Calculated properties

* glassy Sn0.68Ga0.14Al0.09In0.09O1.84: r²SCAN (remark: a learned potential made the glass) ε(0) 13.8
* glassy Si0.68Sr0.26P0.06O1.77: r2SCAN with HSE06's shift (remark: a learned potential made the glass) calculated optical band gap Eg from the Tauc plot 6.47 eV, optical constant n at 633 nm 1.549